DFT results

When a chlorine–zinc defect pair (Cl_O–Zn_Al) in α-Al2O3 (charge +1, spin 1/2, about C1 symmetry, nucleus: O with 4 Al at 1.88 to 2.05 Å, 2.39 Å from the atom with the most spin) is calculated with DD-PBE0 on HSE06 geometries, the ¹⁷O A_iso is -30.6 MHz, the anisotropic ¹⁷O hyperfine coupling constant b (A∥ = a + 2b) is -27.8 MHz, the CQ(¹⁷O) is -1.11 MHz and the site spin magnetisation (Voronoi-cell integration) is 0.157 electrons.